1. Mg₃Rh₂Cu (space group P4/mmm), (110) surface plane, 8.9 Å thin film: r2SCAN meta-GGA mean distance to the nearest neighbour 2.626 Å, distance between the film's outermost nuclei 6.975 Å, shortest distance between two atoms 2.585 Å
2. CoNi₂Zn (space group R3̄m), (112̄0) surface plane, 7.5 Å thin film: GGA-PBEsol mean distance to the nearest neighbour 2.384 Å, distance between the film's outermost nuclei 6.698 Å, shortest distance between two atoms 2.304 Å
3. SrNiCu₂ (space group R3̄m), (101̄0) surface plane, 4.7 Å thin film: r2SCAN meta-GGA mean distance to the nearest neighbour 2.502 Å, distance between the film's outermost nuclei 4.593 Å, shortest distance between two atoms 2.332 Å
4. Ta₄MoC₄ (space group I4/m), (100) surface plane, 13.8 Å thin film: r2SCAN meta-GGA mean distance to the nearest neighbour 2.110 Å, distance between the film's outermost nuclei 13.28 Å, shortest distance between two atoms 1.992 Å
5. ZrNiSi (space group P4/nmm), (001) surface plane, 6.3 Å thin film: r2SCAN meta-GGA mean distance to the nearest neighbour 2.497 Å, distance between the film's outermost nuclei 3.884 Å, shortest distance between two atoms 2.394 Å
6. FrLiPo (space group P4/nmm), (100) surface plane, 15.4 Å thin film: HSE06 hybrid DFT mean distance to the nearest neighbour 3.190 Å, distance between the film's outermost nuclei 13.50 Å, shortest distance between two atoms 2.836 Å
7. beta-Ni₂P₂O₇, (110) surface plane, 5.0 Å thin film: HSE06 hybrid DFT (remark: not the ground state) mean distance to the nearest neighbour 1.616 Å, distance between the film's outermost nuclei 3.906 Å, shortest distance between two atoms 1.513 Å
8. Rh₃Pd (space group P4/mmm), (110) surface plane, 3.8 Å thin film: r2SCAN meta-GGA mean distance to the nearest neighbour 2.583 Å, distance between the film's outermost nuclei 1.961 Å, shortest distance between two atoms 2.549 Å
9. MgPtGa₃ (space group I4mm), (100) surface plane, 5.7 Å thin film: r2SCAN meta-GGA mean distance to the nearest neighbour 2.531 Å, distance between the film's outermost nuclei 4.393 Å, shortest distance between two atoms 2.443 Å
10. Mg₂Rh, thin (110)-oriented layer, thickness ~11 Å, Ti replacing the outermost Mg atoms: GGA-PBEsol mean distance to the nearest neighbour 2.550 Å, height between the outermost atoms 8.739 Å, distance from a replaced site to the nearest atom of the rest of the film 2.440 Å
11. V₂S (space group P4/nmm), 2D slab, 3L: r2SCAN+D3(BJ) mean distance to the nearest neighbour 2.404 Å, height between the outermost atoms 24.07 Å, mean spacing of the layers 8.862 Å
12. MoSeTe (space group P6₃mc), 2D slab, 4L: rev-vdW-DF2 mean distance to the nearest neighbour 2.610 Å, height between the outermost atoms 23.77 Å, mean spacing of the layers 6.759 Å
13. KRhSe2 (space group R3m), (11-20) surface, 3.8 Å film: r2SCAN meta-GGA mean distance to the nearest neighbour 2.656 Å, distance between the film's outermost nuclei 2.569 Å, shortest distance between two atoms 2.414 Å
14. CaPdCd (space group Pnma), (100) surface plane, 10.8 Å thin film: r2SCAN meta-GGA mean distance to the nearest neighbour 2.821 Å, distance between the film's outermost nuclei 10.27 Å, shortest distance between two atoms 2.687 Å
15. FePt₂ (space group I4/mmm), (001) surface plane, 11.3 Å thin film: GGA-PBEsol mean distance to the nearest neighbour 2.602 Å, distance between the film's outermost nuclei 9.140 Å, shortest distance between two atoms 2.584 Å
16. YRh₂PdGa₄ (space group R3̄m), (112̄0) surface plane, 4.2 Å thin film: r2SCAN meta-GGA mean distance to the nearest neighbour 2.532 Å, distance between the film's outermost nuclei 2.770 Å, shortest distance between two atoms 2.458 Å
17. LaCu2P2, (10-11) film, about 12 Å thick (on the ordered crystal's own axes), with Zr for the outermost La: GGA-PBEsol mean distance to the nearest neighbour 2.400 Å, height between the outermost atoms 8.951 Å, distance from a replaced site to the nearest atom of the rest of the film 2.567 Å
18. ScZrRuCo (space group P4mm), (110) surface plane, 6.7 Å thin film: GGA-PBEsol mean distance to the nearest neighbour 2.650 Å, distance between the film's outermost nuclei 4.541 Å, shortest distance between two atoms 2.516 Å
19. In₄PAsSb₂ (space group P3m1), (112̄0) surface plane, 6.6 Å thin film: r2SCAN meta-GGA mean distance to the nearest neighbour 2.666 Å, distance between the film's outermost nuclei 5.199 Å, shortest distance between two atoms 2.504 Å
20. Pb₄SnSe₂Te₃ (space group C2/m), (010) surface plane, 8.9 Å thin film: r2SCAN meta-GGA mean distance to the nearest neighbour 2.933 Å, distance between the film's outermost nuclei 7.248 Å, shortest distance between two atoms 2.745 Å
21. ThCd2 (space group P6/mmm), (10-11) surface, 15.9 Å film: r2SCAN meta-GGA mean distance to the nearest neighbour 3.051 Å, distance between the film's outermost nuclei 14.10 Å, shortest distance between two atoms 2.919 Å
22. BaCd, thin (110)-oriented layer, thickness ~9 Å, Ca replacing the outermost Ba atoms: GGA-PBEsol mean distance to the nearest neighbour 3.377 Å, height between the outermost atoms 5.486 Å, distance from a replaced site to the nearest atom of the rest of the film 3.315 Å
23. Tl2HgSiSe4 (space group I-42m), (100) surface, 11.9 Å film: r2SCAN meta-GGA mean distance to the nearest neighbour 2.571 Å, distance between the film's outermost nuclei 10.50 Å, shortest distance between two atoms 2.279 Å
24. Zr₄S₇Se (space group Cm), 2D slab, 2L: HSE06+D3 mean distance to the nearest neighbour 2.564 Å, height between the outermost atoms 9.181 Å, mean spacing of the layers 6.112 Å